Simulation summary

When bis(cyclopentadienyl)ruthenium adsorbed on (101) face of α-cristobalite (SiO2) bearing 4.9 chlorine atoms per square nanometer (simulation cell cross-section 1.63 nm²) is calculated with transition-state theory on r2SCAN+rVV10 (remark: not checked against measurements), the Arrhenius desorption activation energy of the intact molecule at 250 °C is 0.38 eV, the log10 of the frequency factor for molecular desorption in s⁻¹ at 250 °C is 16.3, the log10 of the rate constant for non-dissociative desorption in s⁻¹ at 150 °C is 11.7 and the log10 of the rate constant for non-dissociative desorption in s⁻¹ at 250 °C is 12.6. We ran transition-state theory on r2SCAN+rVV10 on MoCl5 adsorbed on a full inhibitor layer of (dimethylamino)dimethyl(3,3,3-trifluoropropyl)silane (bound by SiMe2(C2H4CF3)(NMe2) → SiC6H13NF3* + CH3*; 1.3 per nm²) on bare W(110) surface (simulation cell cross-section 1.48 nm²) (remark: not checked against measurements; the inhibitors move aside, over an unknown barrier; with estimated vibrations) and found that its Arrhenius desorption activation energy of the intact molecule at 400 °C is 5.85 eV, its log10 of the frequency factor for molecular desorption in s⁻¹ at 400 °C is 18.7, its log10 of the rate constant for non-dissociative desorption in s⁻¹ at 250 °C is -37.7, its log10 of the rate constant for non-dissociative desorption in s⁻¹ at 400 °C is -25.1 and its log10 of the rate constant for non-dissociative desorption in s⁻¹ at 550 °C is -17.2. When HfCl4 adsorbed on a full inhibitor layer of butanethiol (bound by BuSH + NH2* → C4H9S* + NH3; 3.8 per nm²), less one molecule per cell, on amino-functionalized HfO2(001) (monoclinic phase, μ-NH2 coverage 3.8/nm², μ-OH coverage 3.8/nm²) (simulation cell cross-section 1.06 nm²) is calculated with transition-state theory on ωB97M-V//r2SCAN+rVV10 (remark: not checked against measurements; the slab has a lower form; with estimated vibrations), the Arrhenius desorption activation energy of the intact molecule at 250 °C is 2.38 eV, the log10 of the rate constant for non-dissociative desorption in s⁻¹ at 150 °C is -10.5, the log10 of the rate constant for non-dissociative desorption in s⁻¹ at 250 °C is -5.1 and the log10 of the rate constant for non-dissociative desorption in s⁻¹ at 350 °C is -1.4. We ran transition-state theory on rev-vdW-DF2//r2SCAN+rVV10 on MoCl5 adsorbed on a full inhibitor layer of trichloro(propyl)silane (bound by Si(nPr)Cl3 → SiC3H7Cl2* + Cl*; 1.7 per nm²) on pristine TiN(100) (simulation cell cross-section 1.78 nm²) (remark: not checked against measurements; with estimated vibrations) and found that its Arrhenius desorption activation energy of the intact molecule at 400 °C is 2.61 eV, its log10 of the rate constant for non-dissociative desorption in s⁻¹ at 250 °C is -5.9, its log10 of the rate constant for non-dissociative desorption in s⁻¹ at 400 °C is -0.3 and its log10 of the rate constant for non-dissociative desorption in s⁻¹ at 550 °C is 3.3. We ran transition-state theory on optB88-vdW//r2SCAN+rVV10 on H2O adsorbed on a full inhibitor layer of 2,2,6,6-tetramethyl-3,5-heptanedione (enol) (bound by Hthd → C11H19O2* + ½ H2; 1.9 per nm²) on bare Ru(0001) surface (simulation cell cross-section 1.57 nm²) (remark: r2SCAN+rVV10 missed its lab check on layers' densities and losses; the reference surface relaxed to a lower form) and found that its Arrhenius desorption activation energy of the intact molecule at 250 °C is 1.13 eV, its log10 of the rate constant for non-dissociative desorption in s⁻¹ at 150 °C is 3.5, its log10 of the rate constant for non-dissociative desorption in s⁻¹ at 250 °C is 6.1, its log10 of the rate constant for non-dissociative desorption in s⁻¹ at 350 °C is 7.8 and its log10 of the rate constant for non-dissociative desorption in s⁻¹ at 450 °C is 9.1.